Calculated properties

Task: estimate the HSE06 result for NaAlGe (space group No. 129).
Answer: Debye temperature 322 K